When a neutral Ba vacancy in BaZnCl4 (Pbcn) (24-atom cell) is calculated with DFT-HSE06, the calculated widest gap in the density of states around EF is 5.397 eV, the calculated occupied-unoccupied gap is 0.000 eV, the total spin magnetic moment of the cell is 2 μ_B and the largest on-site spin moment is 0.281 μ_B.